Q: What does LAK on r2SCAN geometries give for a Zn atom (bonded to 4 O; 2.95 Å from the defect) at interstitial H (charge +1; as a hydroxyl; nearest metals Ga at 2.4 Å, In at 2.7 Å, In at 2.8 Å, Ga at 2.9 Å and Zn at 3.0 Å) in amorphous oxide with a metal composition of In:Ga:Zn = 2:1:1 (remark: such values missed their lab check; a learned potential made the glass)?
A: The quadrupole coupling C_Q of ⁶⁷Zn is -25.4 MHz.

Task: estimate the RPBE ΔSCF on r2SCAN+rVV10 geometries result for a C atom (bonded to 3 H and C; one of 8 alike) of gaseous tetraisopropoxohafnium (Hf(OiPr)4) (molecule in vacuo) (remark: its lab check passed, but lacked some of these elements).
Answer: core-level C 1s binding energy (from the vacuum level, calibrated to one measured line) 290.12 eV and core-level C 1s binding-energy shift (relative to C bonded to 4 H in gaseous CH4) -0.72 eV

Q: What does ωB97M-V//r2SCAN+rVV10 give for the reaction Ru(tmm)(CO)3 → Ru(tmm)(CO)2* + CO (Ru(tmm)(CO)3 = tricarbonyl(trimethylenemethane)ruthenium) at a full inhibitor layer of methanesulfonic acid (bound by MeSO3H + OH* → CH3SO3* + H2O; 3.4 per nm²), less one molecule per cell, on non-crystalline SiO2 with 4.1 surface OH groups per square nanometer (1.45 nm² surface unit cell) (remark: not checked against measurements; one patch of a glass that a learned potential made; the slab has a lower form)?
A: The transition-state energy (relative to the separated reactants) is 0.86 eV, the activation barrier (from the adsorbed state) is 1.72 eV and the shift of the transition-state energy by the inhibitor (inhibited less uninhibited surface, each at its best site) is 0.02 eV.

Task: estimate the rev-vdW-DF2 with HSE06 band edges result for Na_Y in Y3Al5O12 garnet (chemical potentials referenced to the elemental phases) (remark: not checked against measurements).
Answer: formation energy with Fermi level in mid gap 6.40 eV and most stable charge with Fermi level in mid gap -2 e

Q: What does r²SCAN give for a Zn atom (bonded to 5 O; to 4 O without the defect; 2.90 Å from the defect) at interstitial H (charge +1; as a hydroxyl; nearest metals Zn at 2.3 Å, Ga at 2.4 Å, Zn at 2.8 Å, Zn at 2.9 Å and Zn at 3.1 Å) in a-InGaZnO4 (low density, 5.53 g/cc) (remark: such values missed their lab check; a learned potential made the glass)?
A: The quadrupole coupling C_Q of ⁶⁷Zn is 19.8 MHz and the field-gradient asymmetry η is 0.46.

Task: estimate the LAK result for interstitial O in a stack of amorphous SiO2 between Pt(111) electrodes (3.9 Å inside the electrode from interface 1, 9.9×10¹³ per cm²) (remark: one site in one model; includes a wider rearrangement of the stack; run without spin; only its sign was checked against measurements).
Answer: shift of the electron barrier (positive if the effective work function rises) -0.01 eV

Task: estimate the GGA-PBEsol result for cubic BiAuCa (r2SCAN lattice parameters and atomic positions) (remark: without dispersion, so weakly bound layers or chains may lie too far apart).
Answer: mean Fermi velocity 6.65 ×10⁵ m/s

Task: estimate the B2GP-PLYP-D3(BJ)//ωB97X-D3(BJ) result for the reaction Pt(CO)2(PF3)(g) → Pt(CO)(PF3)(g) + CO(g) (remark: not checked against measurements).
Answer: bond dissociation energy at 0 K 1.17 eV

Task: estimate the RPBE//rev-vdW-DF2 result for the Ru(C2H4)F4/Ru(0001) adsorption system (remark: the same calculation in rev-vdW-DF2 missed its lab check; some starts fell apart, so it may be short-lived).
Answer: formation energy (against Ru(s), CH4(g), HF(g) and H2(g)) 2.93 eV

Task: estimate the r²SCAN result for a Zn atom (bonded to 4 O; 3.95 Å from the defect) at an O vacancy holding one H (charge -1; as H on metal; the missing O was bonded to 2 Ga and 1 Zn; nearest metals Ga at 1.6 Å, Zn at 2.0 Å, In at 3.0 Å, Zn at 3.2 Å and Zn at 3.4 Å) in amorphous oxide with a metal composition of In:Ga:Zn = 1:1:2 (remark: not checked against measurements; a learned potential made the glass; it may ionize in a larger cell; metals trap two of the electrons, and in HSE06 such forms are almost never as stable as charge +1; includes a lasting rearrangement of the glass; without the cell's charged background, about 0.2 eV higher per unit of positive charge; with the core hole its sign may differ).
Answer: initial-state Zn 1s binding-energy shift (relative to its element's mean in the defect-free film) -0.30 eV and initial-state Zn 1s binding-energy shift (relative to the same atom without the defect) -0.06 eV

Q: What does r²SCAN give for a regular Si–O bond near the a-SiO2/a-InGaZnO4 interface (model 2) (2.1 Å into the amorphous SiO2 from interface 1, total charge 0, reaction: Si-O + H2 → Si-H + H-O) (remark: one path at one site in one model; may include a change elsewhere in the stack; the reactants have a lower arrangement; only H's modes are counted; not checked against measurements)?
A: The zero-point correction to the forward barrier (with hydrogen) is 0.078 eV, the zero-point correction to the forward barrier (with deuterium) is 0.055 eV, the zero-point correction to the reverse barrier (with hydrogen) is -0.097 eV, the zero-point correction to the reverse barrier (with deuterium) is -0.068 eV, the zero-point correction to the reaction energy (with hydrogen) is 0.174 eV and the zero-point correction to the reaction energy (with deuterium) is 0.123 eV.

Q: What does PBE0-D3(BJ)//ωB97X-D3(BJ) give for the ligand redistribution BCl3(g) + SiH4(g) → BHCl2(g) + SiH3Cl(g) (remark: not checked against measurements)?
A: The activation enthalpy at 298 K (from separated reactants, singlet path) is 84.5 kJ/mol.

Q: What does ωB97M-V//r2SCAN+rVV10 give for AlMe3 adsorbed on bare tetragonal SrTiO3(001), TiO2-ended (coverage 0.83 per nm², intact) (remark: not checked against measurements; the real surface's reconstruction is left out; at best metastable, as a reacted form is lower in r2SCAN+rVV10)?
A: The adsorption energy (against half a free Al2Me6 molecule) is -2.04 eV.

Task: estimate the ωB97M-V/SMD//B3LYP-D4 result for the first transition state in the aqueous cleavage of the Si-Si bond of Si(SiH3)2(OH)-SiH3 (a cluster model of silicon) by NH3 (3 further explicit waters, etchant at 1 mol/L, direct path with no adduct; at this point: Si-N forms and Si-Si breaks).
Answer: Si-Si Wiberg bond order (bond to the leaving group) 0.07, intrinsic atomic orbital charge on the central Si 0.93 e, intrinsic atomic orbital charge on the leaving Si -0.27 e and Si-N Wiberg bond order (forming bond) 0.57

Q: What does RPBE ΔSCF on r2SCAN+rVV10 geometries give for a C atom (bonded to H, 2 C and Mg; one of 4 alike) of intact adsorbed MgCp2 on clean Cu(111) surface (surface coverage 1.14 nm⁻²) (remark: not checked against measurements; partly dissociated, with a bond stretched by over 18%; at best metastable, as a reacted form is lower)?
A: The core-level C 1s binding-energy shift (relative to C bonded to H, 2 C and Mg in gaseous MgCp2, after adding the adsorbate-free surface's work function) is -1.22 eV.

Q: What does r2SCAN+rVV10 give for a Si atom (bonded to 2 F, and to O of the surface) of intact adsorbed SiF2 on hydroxylated α-Al2O3(0001), with 15.3 bridging OH per nm² (coverage 0.73 per nm²)?
A: The bond length Si-F is 1.65 Å, the bond length Si-O (to the surface) is 1.85 Å and the height above the adsorbate-free surface's top heavy atom is 1.9 Å.